Simulation summary

BaAgSb, (100) film, about 7 Å thick (on the ordered crystal's own axes) / HISS / calculated electronic band gap: 0.0 eV
potassium hexafluoroiridate(V) (space group R-3m, No. 166), (11-20) face, 11.4 Å thick film / HSE / calculated electronic band gap: 1.5 eV
Ir5 Ta1 W4 (space group P4/mmm, No. 123), (110) face, 7.8 Å thick film / HSE / calculated electronic band gap: 0.0 eV
Ba1 S4 Ti1 (space group C2/c, No. 15) / r²SCAN / calculated electronic band gap: 1.6 eV
Ge1 Mn2, film with its surfaces parallel to the (10-10) planes, approximately 14 Å thick, with Ni on the outermost Mn sites / HSEsol / calculated electronic band gap: 0.0 eV
Pt2CuIn (space group I4/mmm), (100) surface, 4.0 Å film / HSE12s / calculated electronic band gap: 0.0 eV
In2HfSe3 (space group P21/m) / HISS+SOC / calculated electronic band gap: 0.7 eV
Al3 Ga1 Ni8 Sc2 Ti2 (space group Cm, No. 8) / HSE / calculated electronic band gap: 0.0 eV
SrInSnH (space group P3m1) / HSE / calculated electronic band gap: 0.8 eV
RuIn2 (space group P4/mmm) / HSE / calculated electronic band gap: 0.0 eV
Br4 Hg1 Pb2 (space group C2/m, No. 12), (110) face, 8.4 Å thick film / HSE / calculated electronic band gap: 3.3 eV
CaZnAsCl (space group R-3m) / HSE06+D3 / calculated electronic band gap: 1.8 eV
Ge1 Ni1 O3 (space group R-3, No. 148), (0001) face, 4.5 Å thick film / PBEsol+DMFT / calculated electronic band gap: 5.0 eV
BiGaO3 (space group Pcca) / GGA-PBEsol / calculated electronic band gap: 1.8 eV
Ag5 Ba3, film with its surfaces parallel to the (110) planes, thickness t ≈ 9 Å / HSE / calculated electronic band gap: 0.0 eV
Ge3 Mo1 Ni2 (space group Pmc2_1, No. 26) / r²SCAN / calculated electronic band gap: 0.0 eV
Ag2 Ca1 Pd2 Sr1 (space group Imm2, No. 44) / AM05 / calculated electronic band gap: 0.0 eV
Co4 Fe3, film with its surfaces parallel to the (001) planes, parent-cubic {100} orientation, with a thickness of about 10 Å / GGA-PBEsol / calculated electronic band gap: 0.0 eV
Al1 Mo1 Nb1 Ti1 (space group P4mm, No. 99), (110) face, 4.6 Å thick film / HSE / calculated electronic band gap: 0.0 eV
Sc2ZrPd3 (space group P4/mmm), (110) surface, 6.8 Å film / optB88-vdW / calculated electronic band gap: 0.0 eV
K1 La1 S1 Se1 (space group R3m, No. 160) / HSE / calculated electronic band gap: 3.2 eV
Cu1 Ga4 Pt1 (space group P4/mmm, No. 123) / HSE / calculated electronic band gap: 0.0 eV
C3 O1 Ti4 (space group R-3m, No. 166) / PBEsol+DMFT / calculated electronic band gap: 0.0 eV
Hf3S (space group I-4) / GGA-PBEsol / calculated electronic band gap: 0.0 eV